HfO2 [Pca2_1, orthorhombic], H interstitial complexed with a Ti atom occupying a Hf lattice site, charge 0, spin 1/2, about C1 symmetry, nucleus: Hf with 7 O at 2.05 to 2.30 Å, 3.37 Å from the atom with the most spin | HSE06 (remark: hardly checked against measurements for such a metal; the electron may be partly the host's own; the isotropic part lacks core polarization) | smallest-magnitude principal value of the ¹⁷⁷Hf hyperfine tensor 4.42 MHz | intermediate-magnitude principal value of the ¹⁷⁷Hf hyperfine tensor 4.75 MHz | largest-magnitude principal value of the ¹⁷⁷Hf hyperfine tensor 5.22 MHz